Simulation summary

Q: What does r2SCAN molecular dynamics give for one impact of a neutral 25 eV Ar atom on α-quartz SiO$_2$(0001) with 9.7 geminal silanol groups/nm², dosed with 2.8 HCl/nm² (vertical incidence, aimed 0.1 Å from the highest Si, line passing 1.83 Å from an H at z = +1.2 Å and 1.46 Å from an H at z = +0.7 Å (z up from the top), slab 0 K) (remark: the total energy wasn't well conserved; one trajectory, not a mean)?
A: The maximum recoil energy E$_r$,max of Si slab atoms is 2.90 eV, the maximum recoil energy E$_r$,max of O slab atoms is 7.00 eV, the maximum recoil energy E$_r$,max of H slab atoms is 1.10 eV and the maximum recoil energy E$_r$,max of Cl slab atoms is 0.44 eV.